Calculated properties

compound  space group  system  functional  remark  result  lab value
silicon-I  -  (Ga_Si–Co_i) defect complex, charge 0, spin 1, about C3v symmetry, nucleus: Si with 4 Si at 2.35 to 2.36 Å, 4.55 Å from the atom with the most spin, mean of 3 alike  PBEsol on HSE06 geometries  the isotropic part lacks core polarization  isotropic ²⁹Si hyperfine parameter A_iso -2.48 MHz; axial component b of the ²⁹Si hyperfine tensor (A∥ = a + 2b) -0.68 MHz  -
gaseous BH3(OMe2)  -  name: (dimethyl ether)trihydridoboron  G0W0@ωB97X-D3(BJ)//ωB97X-D3(BJ)  not checked against measurements  ionisation energy of occupied level 11, counted from the highest, degenerate levels grouped 22.8 eV; ionisation energy of occupied level 12, counted from the highest, degenerate levels grouped 24.7 eV; ionisation energy of occupied level 13, counted from the highest, degenerate levels grouped 33.8 eV  -
restructured low-cristobalite SiO2(101) carrying NH2, after uptake of 2.5 HF nm⁻²  -  1.63 nm² slab cell  rev-vdW-DF2//r2SCAN+rVV10  the surface is metastable, as it has a lower form  shift of the vacuum level from the unmodified surface, relative to the potential deep in the slab 0.85 eV  -
α-phase Al2O3(0001) surface after hydroxylation, with an areal density of bridging OH of 15.3 nm⁻²  -  reaction O-H* + O-Co(C5H5)* → (O)2Co* + CpH (later ligand exchange; following O-H* + CoCp2 → O-Co(C5H5)* + CpH; the grafted Co is bonded to one O and two OH of the surface), in-plane supercell area 1.37 nm²  r2SCAN+rVV10  this method missed its lab check on barriers; a spin crossing wasn't calculated; the path ends above the lowest product, and the step's own rise may be far lower; the reference surface isn't in its lowest form; the surface rearranged as it relaxed  E_a,overall incl. desorption (largest energy increase from any state to a later one) 2.60 eV  -
clean Ti(0001)  -  surface Ti atom (bonded to 9 Ti, and to 2 O and 3 C of the adsorbate; level with the adsorbate-free surface's top heavy atom) beside reacted Mo(CO)6 (split into C4MoO4 (on Ti), C (on Ti), O (on Ti) and CO (on Ti)), areal coverage of 0.84 per square nanometer  PBEsol ΔSCF on r2SCAN+rVV10 geometries  its lab check passed, but had no case like this; other products may be lower  Ti 2p3/2 core-level binding energy relative to E_F (calibrated against one experimental peak) 453.79 eV; binding energy offset of the titanium 2p3/2 photoemission peak from the substrate's own peak 0.06 eV  -
O vacancy near the interface of orthorhombic HfO2(100) on amorphous SiO2  -  d = 3.3 Å from interface 2 into a-SiO2, local coordination 2 × Si  HISS  one site in one model; the same calculation in HSE06 missed its lab check  spacing of the (q/q−1) and (q+1/q) charge transition levels, U_eff = ε(q/q−1) − ε(q+1/q), at q = +1 -1.42 eV  -
Se replacing a dangling-bond N atom whose three back-bonds go to Ga, near the HfO2/GaN(0001) interface  -  N-face GaN(000-1)/HfO2, interface no. 2, 1.2 Å on the GaN side  r2SCAN meta-GGA  one site in one model; not checked against measurements  passivation reaction energy (negative if exothermic) exchanging atoms with trigonal Se and N2 molecules (Fermi level at mid-gap of GaN) 0.17 eV  -
amorphous In-Ga-Zn oxide (In:Ga:Zn = 2:3:1)  -  O atom (bonded to 1 In and 2 Ga; 2.99 Å from the defect) at an O vacancy holding one H (charge +1; as H on metal; the missing O was bonded to 1 In and 2 Ga; nearest metals Ga at 1.6 Å, In at 2.5 Å, Ga at 2.8 Å, Ga at 2.8 Å and In at 3.2 Å)  HSE06 on r2SCAN geometries  such values missed their lab check; a learned potential made the glass; includes a lasting rearrangement of the glass  ¹⁷O QCC (C_Q) 4.93 MHz  -
tetragonal SrTiO3(001) with a SrO top layer, originally bare, after O-to-F substitution of 2.5 O per nm² at 2 F per replaced O  -  removal of one surface atom as SrF2(g), 1.21 nm² slab cell  HSE06//r2SCAN+rVV10  not checked against measurements; an upper bound  lowest removal energy found among the sites, with any ligands supplied by the surface 3.39 eV  -
amorphous Si3N4 with surface NH2 (4.3 nm⁻²) and NH (4.3 nm⁻²)  -  band of the C-H stretch of CH3 bonded to N (the highest in wavenumber of 3 such; 2 modes per cell) at the reacting site after the step N-H* + Hf(NMe2)4 → N-Hf(NMe2)3* + HNMe2, 1.2 nm² per periodic cell  r2SCAN+rVV10  not checked against measurements; one small patch, and a learned potential made the glass; the product may have lower forms  IR intensity per cell with the field normal to the surface 15 km/mol  -
single adatom of Ru on the Pt(111) substrate capped with one pseudomorphic Cu layer  -  -  DFT (PBEsol)  not checked against measurements; the adatom is metastable, as it's lower once it enters or rearranges the surface; it's partly embedded in the top layer; functionals disagree on its spin; the added element's arrangement is assumed  hopping barrier along the easiest diffusion direction 0.438 eV; adatom–substrate atom exchange barrier 0.004 eV  -
cleavage of SiH2I2* into SiH2I* + I* on a TaSi2(10-12) slab terminated by Si and pre-covered by 7.9 CH3 per nm²  -  slab cell with a surface area of 1.53 nm²  harmonic transition-state theory on optB88-vdW//rev-vdW-DF2  the same calculation in rev-vdW-DF2 missed its lab check on clean surfaces' barriers; the surface itself rearranges; an adsorbed state may be short-lived; the layer rearranges into a higher form than its reference, and a lower one may exist; the layer has a lower arrangement that the search missed; a lower path, on which other bonds change too, may exist; the barrier may be too low, as DFT didn't follow the whole path  log10 of the backward rate constant in site⁻¹ s⁻¹ at 300 °C and unit coverages -7.3  -
gaseous InH(OMe)2  -  name: hydridodimethoxoindium  binary-encounter-Bethe (BEB) theory on G0W0 levels//ωB97X-D3(BJ)  not checked against measurements  electron-impact total ionization cross section (TICS) at 10 eV 0.0124 Å²; electron-impact total ionization cross section (TICS) at 12 eV 0.636 Å²; electron-impact total ionization cross section (TICS) at 15 eV 1.91 Å²; electron-impact total ionization cross section (TICS) at 20 eV 4.90 Å²; electron-impact total ionization cross section (TICS) at 30 eV 9.28 Å²; electron-impact total ionization cross section (TICS) at 50 eV 13.4 Å²  -
O-vacancy defect near the SiO2/Si0.25Ge0.75(001) interface, Si0.25Ge0.75 strain-free  -  d = 1.6 Å from interface 2 into a-SiO2, local coordination 2 × Si  r2SCAN meta-GGA  one site in one model; one charge is only metastable; the same calculation in HSE06 missed its lab check  defect transition level (+2/+1) above E_V of Si0.25Ge0.75 -0.35 eV; defect transition level (+2/0) above E_V of Si0.25Ge0.75 -1.48 eV; defect transition level (+1/0) above E_V of Si0.25Ge0.75 -2.61 eV  -
HfO2(-111) (monoclinic, hydroxylated, 2.3 terminal OH nm⁻² + 2.3 bridging OH nm⁻²)  -  C atom (bonded to 3 H and Si; C-Si 1.85 Å) of intact adsorbed SiMe2Cl2, areal coverage of 0.76 per square nanometer  r2SCAN on r2SCAN+rVV10 geometries  partly dissociated, with a bond stretched by over 18%; at best metastable, as a reacted form is lower  atoms-in-molecules (AIM) charge on C in the ground state -0.76 e; Bader charge of C with the core hole (hole charge included) -1.42 e; increase in the adsorbate's Bader electron population with the core hole (an overestimate of the charge transfer) 0.12  -
reaction SiH2I2* → SiH2I* + I* on Si-terminated CoSi2(111) precovered with 0.7 iPr-dad per nm²  -  1.49 nm² cell, iPr-dad: 1,4-diisopropyl-1,4-diazabutadiene  RPBE//rev-vdW-DF2  DFT didn't follow the whole path; the clean surface's cell may differ in width  ΔΔE_TS (covered − clean, each vs. gas phase) 0.27 eV  -
cobalt(20-21) surface  P6_3/mmc  unreconstructed stepped surface, (10-10) terraces with closely spaced top two planes, PBEsol minimum-energy edge termination with 8-fold coordinated Co as its least coordinated atom  DFT (PBEsol)  not checked against measurements  E_vac − E_F 4.88 eV  Co (phase not stated): work function = 5 eV (clean surface in vacuum)
H interstitial near the Al2SiO5/GaN(0001) interface  -  1.8 Å from interface 1 on the GaN side, Ga-polar GaN(0001)/Al2SiO5, bound to 1 N in the +1 charge state and 1 Ga in the -1 state  HISS  one site in one model; its depth differs with its charge; the same calculation in HSE06 missed its lab check  defect transition level (+1/-1) above E_V of GaN 3.19 eV  -
clean (110)-oriented In0.5Ga0.5As surface  -  S atom (bonded to 2 H, and to Ga of the surface) of intact adsorbed H2S, areal coverage of 0.69 per square nanometer  r2SCAN ΔSCF on r2SCAN+rVV10 geometries  its lab check passed, but had no case like this; the alloy is an ordered stand-in  S 2p3/2 binding energy (referenced to the vacuum level of the adsorbate-free surface, calibrated to one measured line) 168.39 eV  -
gaseous Mo(NtBu)2Br  -  name: bromobis(tert-butylimido)molybdenum  G0W0@ωB97X-D3(BJ)//ωB97X-D3(BJ)  not checked against measurements  ionisation energy of occupied level 13, counted from the highest, degenerate levels grouped 14.1 eV; ionisation energy of occupied level 14, counted from the highest, degenerate levels grouped 15.4 eV; ionisation energy of occupied level 15, counted from the highest, degenerate levels grouped 15.7 eV; ionisation energy of occupied level 16, counted from the highest, degenerate levels grouped 17.9 eV; ionisation energy of occupied level 17, counted from the highest, degenerate levels grouped 22.5 eV; ionisation energy of occupied level 18, counted from the highest, degenerate levels grouped 23.0 eV  -
orthorhombic (Pca2_1) Hf0.5Zr0.5O2(001) ferroelectric capacitor with Mo(110) electrodes at zero bias  -  8 cation planes thick, ordered alloy, bcc Mo strained to fit the film, abrupt single-domain model, polarization counted from cubic fluorite, with V in place of all the outermost cations and 1/2 O added for each outermost cation at its top interface, polarized toward the top interface, planes counted from the interface that the polarization points away from  r2SCAN+rVV10  not checked against measurements  plane-resolved DOS at E = E_F in cation plane no. 7 0.043 per eV per cation; plane-resolved DOS at E = E_F in cation plane no. 8 2.0 per eV per cation  -
HCOOH adsorbed on the Mo(321) surface precovered with 10.8 × 10^14 F atoms/cm²  -  slab cell with a surface area of 1.11 nm²  rev-vdW-DF2  this method missed its lab check on clean surfaces  E_ad (negative = bound) -0.64 eV; weakening of adsorption relative to the clean surface (positive if weaker) 1.12 eV  -
Ir(cyclo[C(CHCH3)CHCHCHCH]) adsorbed on Ir(111) precovered with 3.9 N per nm²  -  1.03 nm² cell  optB88-vdW//rev-vdW-DF2  the same calculation in rev-vdW-DF2 missed its lab check on clean surfaces  energy of formation from Ir(s), CH4(g) and H2(g) 6.91 eV; weakening of adsorption relative to the clean surface (positive if weaker) 0.48 eV  -
ruthenium metal  P6_3/mmc  cleavage along a (0001) plane doped with Y at Ru sites, 3.95 Y atoms/nm² (1 per 4 primitive surface cells), charge-neutral supercell, cleaved between atomic layers 2.13 Å apart  r2SCAN meta-GGA  this method missed its lab check  E_seg per Y atom (bulk → relaxed cleavage surface, negative values weaken cohesion) -2.77 eV; relaxed (W_sep − W_sep,pure)/W_sep,pure -30.5 %  -
W(110) whose terrace holds 0.9 F atoms per nm²  -  etch step *WOF2 + *F → WOF3(g) (the W is an adatom, and takes F from the terrace), 1.13 nm² slab cell  transition-state theory on rev-vdW-DF2//r2SCAN+rVV10  not checked against measurements; the products lie above the transition state; the saddle may be that of another motion  log10 of the rate constant for crossing the barrier (in s⁻¹) at 25 °C 2.7; log10 of the rate constant for crossing the barrier (in s⁻¹) at 250 °C 7.4; log10 of the rate constant for crossing the barrier (in s⁻¹) at 600 °C 9.9  -
indium zinc oxide (amorphous, 1 In per 1 Zn)  -  Zn atom (bonded to 4 O at 1.92 to 2.03 Å) (the 2nd highest in coupling of 3 such), undefected host, quenched structure no. 7  LAK on r2SCAN geometries  such values missed their lab check; a learned potential made the glass  ⁶⁷Zn NQCC (C_Q) -16.4 MHz  -
gaseous GeH3(NEt2)  -  name: (diethylamino)germane  G0W0@ωB97X-D3(BJ)//ωB97X-D3(BJ)  not checked against measurements  ionisation energy of occupied level 14, counted from the highest, degenerate levels grouped 20.6 eV; ionisation energy of occupied level 15, counted from the highest, degenerate levels grouped 23.0 eV; ionisation energy of occupied level 16, counted from the highest, degenerate levels grouped 24.4 eV; ionisation energy of occupied level 17, counted from the highest, degenerate levels grouped 27.5 eV  -
ordered In0.75Al0.25As  P-43m  Bi_In defect, alloy with ordered site occupancies  HSE06 hybrid DFT  -  distance between Bi and its nearest neighbor As in the +2 charge state 2.70 angstrom; off-centre displacement of the Bi atom at charge +2 0.00 angstrom; distance between Bi and its nearest neighbor As in the 0 charge state 2.81 angstrom; off-centre displacement of the Bi atom at charge 0 0.02 angstrom  -
regular silicon–oxygen bond near the interface of nitrided SiO2 on silicon(001)  -  0.9 Å into the amorphous SiO2 from interface 1, total charge 0, reaction: among the atoms of Si-O + HF, a step that breaks F-H and forms Si-F and O-H  HISS  one path at one site in one model; a more direct path may be much lower; not checked against measurements  E_TS relative to neutral site + HF(g) 1.58 eV  -
an interstitial N2 molecule in amorphous InGaZnO4  -  at a site beside a void where it rests at charge 0 as an N2 molecule, with N bonded to no metal, and N bonded to no metal, Fermi level at the conduction band minimum, against N2 gas  HISS  a learned potential made the glass; not checked against measurements; without dispersion; one site in one model; includes a lasting rearrangement of the glass  formation energy of the defect in the 0 charge state 1.25 eV  -
the reaction RuO4* → RuO3* + O* on Al/Ru-terminated RuAl(110)  -  -  r2SCAN+rVV10//rev-vdW-DF2  the same calculation in rev-vdW-DF2 missed its lab check; the energy of spin polarization is rev-vdW-DF2's; it probably has a faster way to split; the slab's lower magnetic state isn't used; further bonds break past the saddle  intrinsic activation energy of the surface step, from the adsorbed reactant 0.35 eV; energy of the activated complex relative to the reactant in the gas phase -6.70 eV  -
aqueous cleavage of the Si-O bond of Si(OSiH3)2(O⁻)-OSiH3 (a cluster model of SiO2 in an alkali) by F⁻  -  1 M etchant, 3 more waters treated explicitly, associative channel  B3LYP-D4/C-PCM  this method missed its lab check; a structure keeps a stray imaginary mode; continuum solvation is poor at so high a charge  Gibbs energy change at 25 °C on going from the structure at the foot of the ωB97M-V barrier to the one at its top 91.5 kJ mol⁻¹  -